First-principles data

Within r2SCAN+rVV10 with HSE06 band edges, R-3m Sr3P2O8(0001) on P212121 BeO2H2(011) is found to have a valence offset (film less substrate) of 1.83 eV and a conduction offset (film less substrate) of 1.76 eV.
Within HSE06 + spin-orbit coupling, the In<sub>0.5625</sub>Ga<sub>0.4375</sub>P–Al<sub>0.3125</sub>Ga<sub>0.6875</sub>As<sub>0.1875</sub>P<sub>0.8125</sub> heterointerface, pseudomorphic on GaP<sub>0.8125</sub>Sb<sub>0.1875</sub>(001) is found to have an electron barrier from the first layer into the second of -0.0385 eV, a hole barrier from the first layer into the second of 0.139 eV, a theoretical first layer's gap of 1.88 eV and a theoretical second layer's gap of 1.98 eV.
Within r2SCAN+rVV10, R-3m SrSn2As2(0001) on I4/mmm NbGa3(101), fit 3 is found to have a work of separation of 1.42 J/m², a shortest distance across of 2.70 Å and a contact potential of -0.664 eV.
Within r2SCAN+rVV10 with HSE06 band edges, the PrOI(001) (P4/nmm)/Si(100) (Fd-3m) heterointerface, fit 2 (remark: 4f levels left out) is found to have a valence offset (film less substrate) of -1.94 eV and a conduction offset (film less substrate) of 1.27 eV.
RhTe<sub>2</sub>/monolayer WSSe (S side down) was studied in r2SCAN+rVV10, where its unrelaxed work of separation equals 0.304 J/m², its spacing equals 3.36 Å, its work function of the contact equals 5.20 eV and its change of vacuum level on adding the sheet equals -0.985 eV.
Within r2SCAN+rVV10 with HSE06 band edges, the LiI(100) (Fm-3m)/PbS(100) (Fm-3m) heterointerface is found to have a valence offset (film less substrate) of -0.873 eV and a conduction offset (film less substrate) of 3.65 eV.
Within r2SCAN+rVV10, P42/mnm MoO2(101) on P-43m Cu3TaS4(110) is found to have a shortest distance across of 1.87 Å and an interface dipole of -0.446 eV.
HfSi<sub>2</sub>/Si(001), with interfacial W was studied in DFT (r2SCAN), where its interface energy equals 1.22 J/m².